First-principles data

We ran GGA-PBEsol on indium and niobium co-doped ZrO2, monoclinic P21/c polymorph, 3.12% and 3.12% of cation sites respectively (fully relaxed, single Zr30InNbO64 SQS) (remark: not checked against measurements) and found that its relative energy (polar Pca2_1 phase = 0) is -49.6 meV per formula unit.

We ran GGA-PBEsol on m-HfO2 (space group P21/c) with substitutional Y at 12.5% and Si at 6.25% of cation sites plus charge-compensating vacancies at 3.12% of O sites (fully relaxed, single Hf26Y4Si2O62 SQS) (remark: not checked against measurements; the polar phase is strongly distorted) and found that its relative energy (polar Pca2_1 phase = 0) is -27.5 meV per formula unit.

When Zr-doped t-HfO2 (P42/nmc) at 75% of cation sites, with dopants filling successive neighbouring cation planes perpendicular to the polar-phase c axis (relaxed lattice, Zr24Hf8O64 simulation cell) is calculated with LDA (remark: the same calculation in r2SCAN+rVV10 missed its lab check), the relative energy (polar Pca2_1 phase = 0) is 24.7 meV per formula unit.

When aluminum and tantalum co-doped ZrO2, monoclinic P21/c polymorph, 3.12% and 3.12% of cation sites respectively (fully relaxed, single Zr30AlTaO64 SQS) is calculated with HSE06 on r2SCAN+rVV10 geometries (remark: not checked against measurements), the relative energy (polar Pca2_1 phase = 0) is -64.0 meV per formula unit.

We ran HSE06 on r2SCAN+rVV10 geometries on antipolar Pbca ZrO2 co-doped with 12.5% Gd and 6.25% Ge on the cation sublattice and charge-compensated by 3.12% vacancies on the O sublattice (fully relaxed, single Zr26Gd4Ge2O62 SQS) (remark: not checked against measurements; the polar phase is strongly distorted) and found that its relative energy (polar Pca2_1 phase = 0) is 11.8 meV per formula unit.

We ran r²SCAN on scandium and niobium co-doped HfO2, monoclinic P21/c polymorph, 6.25% and 6.25% of cation sites respectively (fully relaxed, single Hf28Sc2Nb2O64 SQS) (remark: not checked against measurements) and found that its relative energy (polar Pca2_1 phase = 0) is -60.9 meV per formula unit.

When tetragonal (P42/nmc) Hf0.5Zr0.5O2:Nd with Nd at a cation-site fraction of 18.8% and compensating V_O at an O-site fraction of 4.69% (fully relaxed, single Hf13Zr13Nd6O61 SQS) is calculated with HSE06 on r2SCAN+rVV10 geometries (remark: the same calculation in r2SCAN+rVV10 missed its lab check; the polar phase is strongly distorted; the tetragonal cell is distorted, and is tetragonal only on average; nearer to cubic than to tetragonal), the relative energy (polar Pca2_1 phase = 0) is -46.6 meV per formula unit.

We ran GGA-PBEsol on antipolar orthorhombic (Pbca) ZrO2 with La on 12.5% of the cation sites and compensating vacancies on 3.12% of the O sites, with the dopants filling adjacent cation planes in turn, normal to the polar phase's a axis (relaxed lattice, Zr28La4O62 simulation cell) (remark: not checked against measurements; a more distorted form of the stress-free polar phase is lower) and found that its relative energy (polar Pca2_1 phase = 0) is -13.6 meV per formula unit.

When tetragonal (P42/nmc) HfO2:Sm with Sm at a cation-site fraction of 6.25% and compensating V_O at an O-site fraction of 1.56% (fully relaxed, single Hf30Sm2O63 SQS) is calculated with r2SCAN+rVV10 (remark: this method missed its lab check; the tetragonal cell is distorted, and is tetragonal only on average), the relative energy (polar Pca2_1 phase = 0) is 38.6 meV per formula unit.

We ran r2SCAN+rVV10 on antipolar Pbca-Hf0.75Zr0.25O2 with 1.56% O-site vacancies that are not charge-compensated (fully relaxed, single Hf24Zr8O63 SQS) (remark: not checked against measurements) and found that its relative energy (polar Pca2_1 phase = 0) is -18.4 meV per formula unit.

We ran r2SCAN+rVV10 on tetragonal (P42/nmc) HfO2:Mg with Mg at a cation-site fraction of 6.25% and compensating V_O at an O-site fraction of 3.12% (fully relaxed, single Hf30Mg2O62 SQS) (remark: this method missed its lab check; the tetragonal cell is distorted, and is tetragonal only on average) and found that its relative energy (polar Pca2_1 phase = 0) is 15.0 meV per formula unit.

When antipolar orthorhombic (Pbca) ZrO2 with Al on 6.25% of the cation sites, compensating vacancies on 1.56% of the O sites and uncompensated vacancies on 3.12% of the O sites (stress-free, one quasi-random Zr30Al2O61 cell) is calculated with LDA (remark: not checked against measurements), the relative energy (polar Pca2_1 phase = 0) is 17.4 meV per formula unit.

When indium and tantalum co-doped Hf0.5Zr0.5O2, monoclinic P21/c polymorph, 3.12% and 3.12% of cation sites respectively (fully relaxed, single Hf15Zr15InTaO64 SQS) is calculated with r²SCAN (remark: not checked against measurements), the relative energy (polar Pca2_1 phase = 0) is -52.7 meV per formula unit.

When m-HfO2 (space group P21/c) with substitutional La at 3.12% and Gd at 3.12% of cation sites plus charge-compensating vacancies at 1.56% of O sites (fully relaxed, single Hf30LaGdO63 SQS) is calculated with HSE06 on r2SCAN+rVV10 geometries (remark: not checked against measurements), the relative energy (polar Pca2_1 phase = 0) is -49.0 meV per formula unit.

When monoclinic (P21/c) Hf0.5Zr0.5O2 with Lu on 12.5% of the cation sites and compensating vacancies on 3.12% of the O sites (stress-free, one quasi-random Hf14Zr14Lu4O62 cell) is calculated with r2SCAN+rVV10 (remark: not checked against measurements), the relative energy (polar Pca2_1 phase = 0) is -20.1 meV per formula unit.

We ran HSE06 on r2SCAN+rVV10 geometries on Y,Nb co-doped antipolar orthorhombic Pbca HfO2 with 6.25% Y and 6.25% Nb on the cation sites (fully relaxed, single Hf28Y2Nb2O64 SQS) (remark: not checked against measurements) and found that its relative energy (polar Pca2_1 phase = 0) is -11.2 meV per formula unit.

When the tetragonal P42/nmc phase of HfO2 with Sn on 6.25% of the cation sublattice and charge-uncompensated vacancies on 1.56% of the O sublattice (fully relaxed, single Hf30Sn2O63 SQS) is calculated with r2SCAN+rVV10 (remark: this method missed its lab check; the tetragonal cell is distorted, and is tetragonal only on average), the relative energy (polar Pca2_1 phase = 0) is 50.8 meV per formula unit.

When monoclinic HfO2 (P21/c) containing W substituents at 12.5% of cation sites, with charge neutrality kept by cation vacancies at 6.25% of cation sites (fully relaxed, single Hf26W4O64 SQS) is calculated with GGA-PBEsol (remark: not checked against measurements), the relative energy (polar Pca2_1 phase = 0) is -66.4 meV per formula unit.

When Ti:ZrO2 in the antipolar Pbca phase, 6.25 cation% Ti (fully relaxed, single Zr30Ti2O64 SQS) is calculated with r2SCAN+rVV10 (remark: not checked against measurements), the relative energy (polar Pca2_1 phase = 0) is -10.3 meV per formula unit.

When the non-polar Pbcn phase of Hf0.5Zr0.5O2 with 9.38% of the cations replaced by Ti (fully relaxed, single Zr15Hf14Ti3O64 SQS) is calculated with HSE06 on r2SCAN+rVV10 geometries (remark: not checked against measurements), the relative energy (polar Pca2_1 phase = 0) is -6.7 meV per formula unit.

When Y,Nb co-doped antipolar orthorhombic Pbca HfO2 with 12.5% Y and 12.5% Nb on the cation sites (fully relaxed, single Hf24Y4Nb4O64 SQS) is calculated with HSE06 on r2SCAN+rVV10 geometries (remark: not checked against measurements), the relative energy (polar Pca2_1 phase = 0) is -7.4 meV per formula unit.

When Pbca-phase HfO2:Sc (Sc on 6.25% of cation sites) with compensating vacancies on 1.56% and further uncompensated vacancies on 3.12% of O sites (fully relaxed, single Hf30Sc2O61 SQS) is calculated with HSE06 on r2SCAN+rVV10 geometries (remark: not checked against measurements), the relative energy (polar Pca2_1 phase = 0) is -8.1 meV per formula unit.

When gadolinium and tantalum co-doped HfO2, monoclinic P21/c polymorph, 12.5% and 12.5% of cation sites respectively (fully relaxed, single Hf24Gd4Ta4O64 SQS) is calculated with r²SCAN (remark: not checked against measurements), the relative energy (polar Pca2_1 phase = 0) is -34.7 meV per formula unit.

We ran r2SCAN+rVV10 on gallium and tantalum co-doped Hf0.5Zr0.5O2, monoclinic P21/c polymorph, 6.25% and 6.25% of cation sites respectively (fully relaxed, single Hf14Zr14Ga2Ta2O64 SQS) (remark: not checked against measurements) and found that its relative energy (polar Pca2_1 phase = 0) is -35.7 meV per formula unit.